Computed values

crystal, functional, C–C distance at the transition state (breaking bond) [Å], "ν‡ (magnitude of the imaginary frequency, fixed slab) [cm-1]", total net Bader charge of the adsorbed species in the TS geometry [e], ZPVE correction to the forward barrier height [eV]
CH3C(C)C(ads) → CH3CC(ads) + C(ads) on Rh(111), rev-vdW-DF2, 2.13, 350, -0.60, -0.07